LDA predicts that FeCoRuGe [R3m] (remark: doubtful: it includes the strain energy of another functional's geometry) has an E − E(P3m1 order, 33% unlike pairs) of -1.333 meV atom⁻¹.

r2SCAN predicts that LiGeBiSe3 [P3m1] (P3m1 order with 50% unlike pairs) has an E − E(P3m1 order, 33% unlike pairs) of 0.648 meV atom⁻¹.